Calculated properties

r2SCAN meta-GGA predicts that Ba on Si's site in Si2CN4 (space group Aea2) (remark: this charge state isn't settled) has a minimum Ba–N interatomic distance in charge state +2 of 2.60 Å, a Ba dopant offset from the lattice site at q = +2 of 1.63 Å, a minimum Ba–N interatomic distance in charge state +1 of 2.59 Å and a Ba dopant offset from the lattice site at q = +1 of 1.64 Å.
r²SCAN molecular dynamics predicts that one impact of a neutral 25 eV Ar atom on pristine Ru(0001) (θ = 0° from the surface normal, impact parameter b = 0.77 Å (Ru, top layer) and 1.30 Å (Ru, depth 2.0 Å), T_slab = 0 K, depth = 0 at the topmost host atom, negative above) (remark: one trajectory, not a mean) has a distance from the projectile to the nearest atom at 1.2 fs of 4.09 Å, a distance from the projectile to the nearest atom at 7.1 fs of 3.46 Å, a distance from the projectile to the nearest atom at 13 fs of 2.83 Å, a distance from the projectile to the nearest atom at 19 fs of 2.21 Å, a distance from the projectile to the nearest atom at 25.5 fs of 1.66 Å and a distance from the projectile to the nearest atom at 28.6 fs of 1.54 Å.
RPBE gives migration of the Mo_{Ta}–Vac_{Ta} pair in θ-tantalum nitride (path: the lowest for long-range travel within one plane) (remark: a rival form or path lies close; not checked against measurements) a pressure derivative of the migration barrier, dE_m/dP of 5.5 Å3, a ∂Em/∂ε_biax in the (001) plane, tensile strain positive of -175 meV/%, a minimum strain derivative of the migration barrier over orientations, uniaxial stress along [100] (tensile strain positive) of -104 meV/% and an upper limit over orientations of the slope of hopping barrier versus tensile strain, uniaxial loading along [100] of 23 meV/%.
TASK gives sulfur on the oxygen site near the a-HfO2/1L-MoS2 interface (within a-HfO2, 0.9 Å beyond interface 2, first shell of 3 Hf) (remark: one site in one model; shallow levels aren't counted; a nearby site is lower; a lower state of another sort isn't counted; includes a wider rearrangement of the stack; a more oxidized form may be more stable) an energetically favored charge state with EF at the top of the valence band of monolayer MoS2 of 6 e and an energetically favored charge state for a Fermi energy at the bottom of the conduction band of single-layer MoS2 of 0.00 e.
r²SCAN+rVV10 predicts that a C atom (in C4H10AlO; bonded to 3 H and C; one of 2 alike) of reacted AlMe2(OiPr) (split into C4H10AlO (on Al and N) and CH3 (on Al)) on bare (10-10) face of AlN (coverage 0.59 × 10¹⁴ cm⁻²) (remark: other products may be lower) has an internuclear distance of the carbon-hydrogen bond of 1.09 Å, a carbon–carbon bond length of 1.51 Å and a vertical position with respect to the top non-H surface atom prior to adsorption of 3.2 Å.
r²SCAN on HSE06 geometries predicts that the Au_{Si}–Sn_{Si} center in diamond cubic silicon (space group Fd-3m, no. 227) (charge +1, spin 1, about C3v symmetry, nucleus: Au with 3 Si at 2.42 Å and 1 Sn at 2.70 Å, part of the defect and with the most spin) (remark: transition-metal guests' couplings missed their lab check; the ground state is unsure; the orbital term is left out, and may be large) has an isotropic hyperfine parameter a for ¹⁹⁷Au of -36.6 MHz and a ¹⁹⁷Au hyperfine anisotropy parameter (A∥ − a_iso)/2 of -9.61 MHz.
optB86b-vdW on r²SCAN geometries gives vacancy-mediated migration of Bi in zirconium carbide (space group Fm-3m, no. 225) (Zr-substitutional, in a pair with V_Zr, rich limits at Δμi = 0 or zero vacancy formation energy, whichever is reached first, without other compounds) (remark: the same calculation in r2SCAN missed its lab check; an upper bound; a lower path may be missing; diffusion in real samples may be far faster) a diffusion activation energy at the equilibrium vacancy concentration under Zr-rich conditions of 10.33 eV and a diffusion activation energy at the equilibrium vacancy concentration under C-rich conditions of 9.14 eV.
r²SCAN on HSE06 geometries gives the F_{O}–La_{Zr} center in HZO (space group Pc, no. 7) (polar orthorhombic phase, Hf and Zr in alternate (001) planes, charge -1, spin 1/2, on the O site with 1 Hf and 2 Zr at a mean 2.11 Å, about C1 symmetry, nucleus: Hf with 7 O at 2.04 to 2.25 Å, 3.48 Å from the atom with the most spin) (remark: hardly checked against measurements for such a metal; this charge is never the stable one; the isotropic part lacks core polarization) an A_iso(¹⁷⁷Hf) of 9.07 MHz and a dipolar ¹⁷⁷Hf hyperfine coupling constant T (A∥ = a_iso + 2T) of -0.36 MHz.
LAK on r²SCAN geometries predicts that an H atom (neighbours Ga at 1.61 Å (which has 3 O), Zn at 1.76 Å (3 O); nearest O at 2.78 and 2.82 Å) at an O vacancy holding one H (charge +1; as H on metal; the missing O was bonded to 1 Ga and 3 Zn; nearest metals Ga at 1.8 Å, Zn at 2.1 Å, Zn at 2.6 Å, Zn at 2.8 Å and Ga at 3.2 Å) in non-crystalline Ga-Zn oxide of metal composition Ga:Zn = 1:5 (remark: such values missed their lab check, which had only other elements; a learned potential made the glass) has a ²H quadrupole coupling C_Q (eQV_zz/h) of 0.078 MHz and an EFG asymmetry parameter η of 0.25.
BEEF-vdW on rev-vdW-DF2 geometries predicts that an ordered monolayer of the carboxylic acid C7HF5O2 (R-COOH → RCOO* + H*, R = pentafluorophenyl, H* on a surface anion) on clean monoclinic ZrO2(-111) (1-molecule cell, 2.25 molecules/nm²) (remark: not checked against measurements) has an energy change per molecule on reaction of the gas with the uncoated surface (negative if energy is released) of -2.28 eV.
LAK ΔSCF on r²SCAN geometries predicts that an O atom (bonded to 3 Ti at 2.20 to 2.27 Å and 2 Zr at 2.30 to 2.37 Å; 3.0 Å from the defect's centre; 1.4 Å outside the electrode's outer plane that the polarization points away from) at N on O's site (1.3 Å outside the electrode's outer plane that the polarization points away from) in a stack of TiN(111)–orthorhombic Hf0.5Zr0.5O2–TiN(111) sandwich structure with its oxygen content raised by 5.6 atoms/nm² (remark: atoms' shifts narrowly missed their lab check; one small model of the interface; the oxide has a head-to-head domain wall; the oxide's binding energies are probably too high) has an O 1s CEBE (zero at EF, scale calibrated to one measured line) of 531.39 eV.
r2SCAN meta-GGA predicts that an O atom (bonded to 3 In and 1 Zn; 2.63 Å from the defect) at an O vacancy holding two H (charge +2; as one H on metal and a hydroxyl; the missing O was bonded to 4 In; nearest metals In at 2.1 Å, In at 2.5 Å, In at 2.6 Å, In at 3.1 Å and In at 3.7 Å) in amorphous InGaZnO_x (In/Ga/Zn molar ratio 3/1/1) (remark: not checked against measurements; a learned potential made the glass; without the cell's charged background, about 0.2 eV higher per unit of positive charge; with the core hole its sign may differ) has an initial-state O 1s core-level shift (CLS) from the mean O binding energy in the defect-free film of 0.01 eV and an O 1s BE shift (initial state only, same atom, defective minus pristine) of 0.09 eV.
HISS predicts that an Al vacancy near the interface of SiO2 on the polar faces of Al0.25Ga0.75N (5.8 Å into the Al0.25Ga0.75N from interface 1, the metal face, (0001), of Al0.25Ga0.75N against SiO2, at a site bonded to 4 N) (remark: one site in one model; shallow levels aren't counted; the defect moves or rebonds away from this site) has a stable charge state at the VBM of Al0.25Ga0.75N of 4 e and a stable charge state at the CBM of Al0.25Ga0.75N of -3 e.
r2SCAN meta-GGA predicts that Ar trapped at a vacancy of Al in AlSc (space group Pm-3m, no. 221) (remark: not checked against measurements) has a log10 of the vacancy-to-host-atom ratio at which half of the argon is trapped at 100 °C of -46.2, a log10 of the vacancy-to-host-atom ratio at which half of the argon is trapped at 400 °C of -26.1 and a log10 of the vacancy-to-host-atom ratio at which half of the argon is trapped at 800 °C of -16.8.
LAK on r²SCAN geometries gives an O atom (bonded to 1 In and 3 Zn; 2.91 Å from the defect) at two interstitial H from a split H2 (charge 0; as one H on metal and a hydroxyl; the metals nearest to either H are In at 1.8 Å, Zn at 2.3 Å, In at 2.6 Å, In at 2.8 Å and In at 3.2 Å) in amorphous In-Zn oxide (In:Zn = 5:1) (remark: such values missed their lab check; a learned potential made the glass; the sign means little, as η is near 1) an electric quadrupole coupling constant C_Q of the O-17 nucleus of 1.46 MHz.
rev-vdW-DF2 predicts that the band of the Hf-Cl stretch of Cl bonded to Hf (mixed with the torsion of OH bonded to Si; one mode per cell) at the reacting site after the step O-HfCl3* + O → O-HfOCl2* + Cl (earlier: HfCl4 binds at O-H and loses Cl as HCl) on SiO2(101) (α-cristobalite, 4.9 single silanols/nm²) (cell covering 1.6 square nanometres) (remark: the product may have lower forms) has a bond length averaged over the stretching bonds of 2.378 Å.
rev-vdW-DF2 predicts that diffusion of the interstitial N along the coincidence interface of NiAl(110) with two sheets of graphene (9:20 interface supercell, layers twisted by 30°, graphene lattice strained 0.8% and -1.2%) (remark: the same calculation in r2SCAN missed its lab check; an idealized interface) has a defect formation energy at the boundary minus that of the same defect in bulk NiAl of -1.54 eV.
r²SCAN molecular dynamics gives the recoil ejection of HfBr from the surface of amorphous HfO2 with 6.7 OH per nm², then modified (OH replaced by Br: 0.8 per nm²) (kick along the outward normal to the group HfBr as a whole, which has 6 Hf-O bonds to the surface and whose Hf lies 2.37 Å below the highest atom, 1.19 nm² cell at 0 K, one trajectory after a recoil of 15.79 eV, the departing fragment being the kicked atoms with any ligands that hung on them, less any that have broken away) (remark: may be off, as the trajectory didn't conserve energy well; a learned potential made the glass) a kinetic energy of the departing fragment along the surface normal at t = 16.3 fs of 13.67 eV, a kinetic energy of the departing fragment along the surface normal at t = 32.8 fs of 10.82 eV, a kinetic energy of the departing fragment along the surface normal at t = 50.8 fs of 8.72 eV, a kinetic energy of the departing fragment along the surface normal at t = 70.3 fs of 8.65 eV, a kinetic energy of the departing fragment along the surface normal at t = 91.3 fs of 6.13 eV and a kinetic energy of the departing fragment along the surface normal at t = 118.3 fs of 3.57 eV.
harmonic transition-state theory on r²SCAN+rVV10//rev-vdW-DF2 predicts that the decomposition of NbBr5* to NbBr4* + Br* over silicon-terminated NbSi2(10-12) with preadsorbed iodine (5.2 atoms/nm²) (1.53 nm² of surface per periodic cell) (remark: the same calculation in rev-vdW-DF2 missed its lab check on clean surfaces' barriers; an adsorbed state may be short-lived; the saddle has no imaginary mode on a rigid slab; the surface itself rearranges; the layer rearranges into a higher form than its reference, and a lower one may exist; may be too fast, as any rise to the separated fragments isn't counted) has a log10 of the forward rate coefficient in s⁻¹ at 200 °C of -3.6, a log10 of the forward rate coefficient in s⁻¹ at 300 °C of -1.2 and a log10 of the forward rate coefficient in s⁻¹ at 400 °C of 0.5.
r2SCAN meta-GGA predicts that an O atom (bonded to 1 In and 3 Ga; 3.88 Å from the defect) at interstitial H (charge -1; as H on metal; nearest metals In at 1.8 Å, Ga at 1.9 Å, Ga at 2.6 Å, In at 2.7 Å and Ga at 3.2 Å) in non-crystalline In-Ga oxide of metal composition In:Ga = 1:2 (remark: such values missed their lab check; a learned potential made the glass; usually not the lowest form at this charge) has an electric quadrupole coupling constant C_Q of the O-17 nucleus of 2.27 MHz and an EFG asymmetry parameter η of 0.71.
r²SCAN with HSE06 band edges gives I on C's site in C (space group Fd-3m) (with the pure elements as reservoirs) (remark: not checked against measurements) a formation energy with the Fermi level at midgap of 23.42 eV and a lowest-formation-energy charge state at midgap of 1 e.
HSE06 hybrid DFT gives the Mn_{Ga}–Vac_{Ga} center in wurtzite gallium nitride (charge -3, spin 2, about Cs symmetry, nucleus: Ga with 4 N at 1.92 to 1.96 Å, 3.24 Å from the atom with the most spin, mean of 2 alike) (remark: may be spin-contaminated; the isotropic part lacks core polarization) a gallium-69 contact hyperfine constant of 10.7 MHz and an axial hyperfine coupling constant b of ⁶⁹Ga (with A∥ = a + 2b) of 0.63 MHz.
DD-PBE0 on HSE06 geometries gives Rh_{Al} in alpha-aluminum oxide (Q = +2, S = 1, ~C1) a net spin magnetization summed over all Al sites of 0.01 electrons, a net spin magnetization summed over all O sites of 0.79 electrons and a net spin magnetization summed over all Rh sites of 1.20 electrons.
ωB97X-D3(BJ) predicts that the bimolecular gas-phase exchange SiHI2CH3 + Al(CH3)3 → SiI2(CH3)2 + AlH(CH3)2 has a ΔSr(T = 298 K, P = 1 bar) of -7.3 J/(mol K) and a zero-point energy correction to the reaction enthalpy of -0.5 kJ mol⁻¹.